First-principles data

monoclinic HfO₂, Mg(Hf)–Ta(Hf) pair, charge 0, spin 1/2, about C1 symmetry, nucleus: Hf with 7 O at 2.03 to 2.21 Å, 2.17 Å from the atom with the most spin by DD-PBE0 on HSE06 geometries (remark: this charge is never the stable one; the isotropic part lacks core polarization) => A_iso(¹⁷⁷Hf) -18.7 MHz, dipolar ¹⁷⁷Hf hyperfine coupling constant T (A∥ = a_iso + 2T) -0.85 MHz